Calculated properties

Within r2SCAN ΔSCF on r2SCAN+rVV10 geometries, a Cr atom (bonded to 6 C) of intact adsorbed Cr(CO)6 on clean Mo(110) surface (at a coverage of 0.89/nm²) (remark: its lab check passed, but had no case like this; its calibration, in a metal, may not carry over; less sure for a transition metal in a compound) is found to have a binding energy of the Cr 2p3/2 photoemission line (zero at the Fermi level, calibrated using one measured line) of 574.32 eV. Within RPBE ΔSCF on r2SCAN+rVV10 geometries, a Cr atom (in C4CrO4; bonded to 4 C, and to 3 Rh of the surface) of reacted Cr(CO)6 (split into C4CrO4 (on Rh) and 2 × CO (on Rh)) on clean Rh(111) surface (at a coverage of 1.01/nm²) (remark: its lab check passed, but had no case like this; its calibration, in a metal, may not carry over; other products may be lower; less sure for a transition metal in a compound) is found to have a binding energy of the Cr 2p3/2 photoemission line (zero at the Fermi level, calibrated using one measured line) of 573.92 eV.